Computed values

Calculations on a neutral aluminum-site vacancy (V_Al) in tetragonal ZnAl2Se4 (zinc aluminum selenide) in P-42m, #111 (56 atoms/cell) with HSE12 yield a theoretical energy gap between occupied and unoccupied states of 1.718 eV, a cell spin magnetic moment of 1 Bohr magnetons and a maximum local spin moment of 0.300 Bohr magnetons.
With DFT (LDA), we obtain for As substituting for Ge in Y8CGe3Te4 in R-3m (1 in 6) a theoretical energy gap between occupied and unoccupied states of 0.000 eV.